Simulation summary

Calculations on the (010) surface of PtNiSi2 in Pmc21 (17.6 Å film) with PET-OMAD-S (machine-learned potential) yield a specific surface energy of 2.21 J m-2. Calculations on the scheelite-type VLuO₄(001) surface in I4₁/a (11.0-Å-thick slab) with r2SCAN meta-GGA yield a specific surface energy of 0.86 J m-2. With DFT (PBEsol), we obtain for the intermetallic TiNbRu₂(110) surface in Fm3̄m (8.7-Å-thick slab) a specific surface energy of 2.37 J m-2. With PET-OMAD-S (machine-learned potential), we obtain for the (112̄0) facet of PbGe (lead germanide) in P3m1 (3.9-Å-thick slab) a specific surface energy of 0.46 J m-2. With DFT (PBEsol), we obtain for the (11-20) surface of KTiS2 in R-3m (7.3 Å film) (remark: doubtful: it includes the strain energy of another functional's geometry) a specific surface energy of 0.42 J m-2. Calculations on the (010) facet of TiNbSi₄ (titanium niobium silicide) in Amm2 (3.5-Å-thick slab) with PET-OMat-S (machine-learned potential) yield a specific surface energy of 1.96 J m-2. With r2SCAN meta-GGA, we obtain for the NaCl-type BiY(110) surface (13.2-Å-thick slab) a specific surface energy of 1.02 J m-2. Calculations on the (001) facet of W₂MoSi₆ (tungsten molybdenum silicide) in C222 (19.9-Å-thick slab) with vdW-DF (remark: doubtful: it includes the strain energy of another functional's geometry) yield a specific surface energy of 1.83 J m-2. Calculations on the monoclinic CoGe(100) surface (17.1-Å-thick slab) with DFT-LDA (remark: doubtful: it includes the strain energy of another functional's geometry) yield a specific surface energy of 2.14 J m-2. With SevenNet-l3i5 (machine-learned potential), we obtain for the (11-20) surface of Ge3SSeTe in P3m1 (7.9 Å film) (remark: doubtful: the cells may differ in a second way, such as a distortion that only some of them made, so their differences needn't come from the stated change) a specific surface energy of 0.17 J m-2. Calculations on the (110) surface of IrNiGeSi in Pmm2 (9.1 Å film) with DFT-LDA (remark: doubtful: it includes the strain energy of another functional's geometry) yield a specific surface energy of 1.30 J m-2. Calculations on the Si₂CGe(112̄0) surface in P3m1 (5.2-Å-thick slab) with PET-OMat-S (machine-learned potential) yield a specific surface energy of 0.56 J m-2. With r2SCAN meta-GGA, we obtain for the intermetallic Ti₃Pb(0001) surface in P6₃/mmc (7.1-Å-thick slab) a specific surface energy of 1.58 J m-2. With PET-OMAD-S (machine-learned potential), we obtain for the intermetallic WMo(001) surface in P2₁/m (5.1-Å-thick slab) a specific surface energy of 3.50 J m-2. Calculations on the (112̄0) facet of PtCuGaAs (platinum copper gallium arsenide) in P3m1 (3.8-Å-thick slab) with DFT (PBEsol) yield a specific surface energy of 0.97 J m-2. With DFT (PBE), we obtain for the (111) surface of Fe3Ge in Pm-3m (4.2 Å film) (remark: doubtful: it includes the strain energy of another functional's geometry) a specific surface energy of 1.52 J m-2. With DFT (PBE), we obtain for the (010) facet of TiSi₂ (titanium silicide) in Immm (11.9-Å-thick slab) a specific surface energy of 1.79 J m-2. Calculations on the AlGa₂PAs₂(112̄0) surface in P3m1 (4.0-Å-thick slab) with r2SCAN meta-GGA (remark: doubtful: it includes the strain energy of another functional's geometry) yield a specific surface energy of 0.63 J m-2. With DFT (PBEsol), we obtain for the (100) surface of Al3As2Sb in Imm2 (4.1 Å film) a specific surface energy of 0.60 J m-2. With DFT (PBE), we obtain for the L12 PtFe₃(111) surface (8.6-Å-thick slab) a specific surface energy of 1.90 J m-2. Calculations on the tetragonal GaAgS₂(110) surface (7.9-Å-thick slab) with DFT-LDA yield a specific surface energy of 0.55 J m-2. With DFT (PBE), we obtain for the (112̄0) facet of Ga₂S₃ (gallium sulfide) in R3̄ (9.3-Å-thick slab) (remark: doubtful: the cells may differ in a second way, such as a distortion that only some of them made, so their differences needn't come from the stated change) a specific surface energy of -0.06 J m-2. Calculations on the B33 NiZr(001) surface (10.2-Å-thick slab) with PW91 yield a specific surface energy of 2.08 J m-2. With DFT (PBE), we obtain for the (112̄0) facet of TaNbC₂ (tantalum niobium carbide) in R3̄m (6.3-Å-thick slab) a specific surface energy of 3.17 J m-2. Calculations on the GeP₃(101̄1) surface in R3̄m (15.4-Å-thick slab) with DFT (PBEsol) yield a specific surface energy of 0.57 J m-2. With DFT (PBEsol), we obtain for the (010) facet of TiVCo₂Si₂ (titanium vanadium cobalt silicide) in P2₁/m (7.3-Å-thick slab) (remark: doubtful: it includes the strain energy of another functional's geometry) a specific surface energy of 3.09 J m-2. With DFT (PBEsol), we obtain for the (110) facet of Mo₆C₅ (molybdenum carbide) in C2/m (13.2-Å-thick slab) a specific surface energy of 2.13 J m-2. With r2SCAN meta-GGA, we obtain for the (001) surface of β-Ga2O3 in C2/m (16.8 Å film) (remark: doubtful: it includes the strain energy of another functional's geometry) a specific surface energy of 1.35 J m-2. With SevenNet-l3i5 (machine-learned potential), we obtain for the zinc-blende InP(110) surface in F4̄3m (4.2-Å-thick slab) a specific surface energy of 0.48 J m-2. Experiment gives the (110) surface of InP (F-43m) a surface energy of 0.86 J/m² (single crystal, (110) face, indentation bend fracture). Calculations on the beta-Si₃N₄(0001) surface (7.3-Å-thick slab) with PW91 (remark: doubtful: it includes the strain energy of another functional's geometry) yield a specific surface energy of 2.71 J m-2. In experiments on Si3N4 (phase not stated), the mean surface energy is 1.8 J/m² (powder, clean, not oxidised). With LDA (VWN), we obtain for the B1 LiF(110) surface (10.1-Å-thick slab) (remark: doubtful: it includes the strain energy of another functional's geometry) a specific surface energy of 0.99 J m-2. Experiment gives LiF (Fm-3m) a surface energy of 0.34 J/m² (single crystal, solid-vapour). Calculations on the (112̄0) facet of CaAgGaSb₂ (calcium silver gallium antimonide) in P3m1 (6.8-Å-thick slab) with PET-OMAD-S (machine-learned potential) yield a specific surface energy of 0.48 J m-2.